Simulation summary

monoclinic Al₂InN₃ (space group Cm, No. 8), (010) in-plane biaxial strain of +2.4%; DFT-r2SCAN; calculated bandgap 1.69 eV